r2SCAN + T-matrix and Boltzmann transport gives a K interstitial defect in diamond cubic silicon [Fd-3m] (+1 charge state, excluding phonon scattering by free carriers) (remark: this method missed its lab check on dopants that give free carriers) a κ_lat(300 K) at a defect concentration of 1×10¹⁷ cm⁻³ of 165 W m-1 K-1, a lattice thermal conductivity κL (300 K, 1e18 defects/cm³) of 162 W m-1 K-1, a lattice thermal conductivity (LTC) with 1 × 10^19 defects/cm^3 at room temperature of 144 W m-1 K-1, a κL at room temperature with 1 × 10²⁰ defects/cm³ of 88.0 W m-1 K-1 and a phonon heat conductivity for 1 × 10²¹ defects per cubic centimeter at room temperature of 36.7 W m-1 K-1.
HSE06 (partly with r2SCAN force constants) + T-matrix and Boltzmann transport gives interstitial Mg in 3C-SiC [F-43m] (charge +2, no free-carrier scattering, 1e20 defects/cm³) (remark: the same calculation in r2SCAN missed its lab check on dopants that give free carriers; the defect's scattering is probably a little low; may not be converged in the phonon mesh) a lattice thermal conductivity κL at room temperature for a boundary mean free path of 20 nm of 27.9 W m-1 K-1, a lattice thermal conductivity κL at room temperature for a boundary mean free path of 100 nm of 62.6 W m-1 K-1 and a lattice thermal conductivity κL at room temperature for a boundary mean free path of 1000 nm of 132 W m-1 K-1.